Calculated properties

ωB97X-D3(BJ) gives the gas-phase abstraction Rh(Me-amd)(CO)2 + H → Rh(CH3NC(CH2)NCH3)(CO)2 + H2 (Me-amd: N,N'-dimethylacetamidinate) a length of the first reactant's carbon–hydrogen bond undergoing reaction of 1.10 Å, a Mayer bond order of the reacting C-H bond in the first reactant of 0.94, a Hirshfeld partial charge on the Rh atom of the first reactant of 0.22 e and a Hirshfeld atomic charge of the carbon at the reaction centre in the first reactant of -0.10 e.
transition-state theory on r²SCAN+rVV10 (no better than guessing on published processes) predicts that the initial uptake of (2,4-dimethylpentadienyl)(ethylcyclopentadienyl)ruthenium after the inhibitor butylphosphonic acid (100 Pa; a layer with a one-molecule gap in each cell wherever it stays, which leaves SiOCH with none) on bare Ru(0001) versus methylated amorphous SiO2 (SiOCH model) with 2.8 Si-CH3 per nm² and 1.4 OH per nm² (P_prec = 10 Pa) (remark: this method missed its lab check on sticking probabilities; first steps on ideal surfaces, not a film's selectivity; one patch of a glass that a learned potential made; the limits are for a further step that takes 1 s or no time; the slab may have a lower form; this approach missed its lab check on selectivity; uptake on Ru(0001) is rough; uptake on SiOCH may be too low) has a lower bound on log10(r_uptake on Ru(0001) / r_uptake on SiOCH) at 150 °C of -23.6 and a maximum log10 ratio of uptake rates, Ru(0001) over SiOCH, at 150 °C (upper bound) of -22.1.
r2SCAN meta-GGA gives an O vacancy holding one H (charge +1) in amorphous oxide of In and Ga in the atomic ratio 1:1 (remark: not checked against measurements; a learned potential made the glass; without the cell's charged background, about 0.2 eV higher per unit of positive charge; with the core hole its sign may differ; some sites include a lasting rearrangement of the glass) a defect-induced change in the average initial-state 1s binding energy of the same oxygen atoms within 4 Å of the defect (mean across 12 sites) of 0.07 eV, an initial-state O 1s core-level shift (CLS) in binding energy, averaged over O within a 4 Å radius of the defect versus the same atoms in the pristine host, lowest among 12 defect sites of -0.03 eV and an initial-state O 1s binding energy shift (averaged over O atoms within 4 Å of the defect, relative to the same atoms in the defect-free structure, maximum of 12 sites) of 0.21 eV.
r²SCAN+rVV10 on rev-vdW-DF2 geometries predicts that an ordered monolayer of the thiol C12H26S (R-SH → RS* + H*, R = dodecyl, H* on a surface anion) on bare GaN(10-10) (2.43 molecules per nm², 2 per cell) (remark: not checked against measurements) has an average reaction energy per adsorbate (uncoated surface and gas as reference, negative = favourable) of -3.78 eV.